Computed values

Compound & Symmetry & Case & Method & Result \\
\hline
AuAgSn$_{2}$ & No. 187 & cell parameters taken from AuCuSn$_{2}$ & DFT-LDA & density of states within about 0.2 eV of the Fermi level 0.345 states/eV per atom \\
SnHgSeTe & No. 6 & -0.8% (100) biaxial strain & rVV10 & longest distance from Te to its first shell of neighbours 3.330 Å; strain normal to the (100) plane 0.982 % \\
D022 titanium trialuminide & No. 139 & P = 3 GPa & GGA-PBEsol & change in volume -2.523 % \\
1T-hafnium(IV) sulfide & - & - & GGA-PBEsol & computed smallest direct gap 1.723 eV \\